Simulation summary

We ran HSE06 ΔSCF on r2SCAN+rVV10 geometries on a surface Al atom (bonded to 5 O, and to O of the adsorbate; 0.9 Å below the adsorbate-free surface's top heavy atom) beside the adsorbed product of the step OH* + MeSO3H → O3SMe* + H2O on hydroxyl-terminated α-Al2O3(0001) at a bridging OH coverage of 15.3 nm⁻² (adsorption density 0.73 nm⁻²) (remark: its lab check passed, but had no case like this; its calibration, in a metal, may not carry over; the product may have lower forms) and found that its Al 2p3/2 XPS binding energy referred to the vacuum level of the surface before adsorption and calibrated to a single measured peak is 77.72 eV.